DFT results

When perovskite SrZrO3 with 1 Ga for Zr and 1 F for O in 8 formula units (lowest arrangement found, stress-free, space group P1) is calculated with r2SCAN+rVV10 (remark: not checked against measurements), the ECN of Zr is 6, the greatest distance of any Zr atom from its ideal site is 0.13 angstrom, the mean bond distance around Ga is 2.004 angstrom, the shortest nearest-neighbour bond length at Ga sites is 1.929 angstrom, the ECN of Ga is 5.7 and the greatest distance of any Ga atom from its ideal site is 0.13 angstrom.